Calculated properties

At the r²SCAN level, Sb substituting for Si in atomic layer 1 of the interface between amorphous Pt0.50Si0.50 and Si (site 1, coordinated by 2 Pt and 2 Si, sample 2) shows a volume change on adding the dopant of 11.5 Å^3, a residual ΔE after dopant removal of 0.0025 eV and a magnitude of the irreversible volume change left after dopant removal of 0.16 Å^3.